Calculated properties

crystal & space group & theory & result \\
\hline
ordered Ni$_2$Si$_{0.5}$Ge$_{0.5}$ & P$\bar{6}$m2 & PBE & mean density of states in a window of roughly ±0.2 eV centred on E$_F$ 0.575 states/eV per atom \\
CsCl-type CoSi & Pm$\bar{3}$m & rSCAN & mean density of states in a window of roughly ±0.2 eV centred on E$_F$ 0.273 states/eV per atom; average v$_F$ 4.622 10⁵ m/s; spin polarisation of the electronic states near the Fermi level -27.32 %; largest local magnetic moment (spin contribution) 0.978 μB \\
WCoGe$_2$Si$_2$ & P4/mmm & WC & mean density of states in a window of roughly ±0.2 eV centred on E$_F$ 0.310 states/eV per atom \\
Mn$_3$Ni$_3$GeP$_2$ & P$\bar{6}$ & LDA & mean density of states in a window of roughly ±0.2 eV centred on E$_F$ 0.632 states/eV per atom; spin polarisation of the electronic states near the Fermi level -55.27 %; largest local magnetic moment (spin contribution) 2.926 μB \\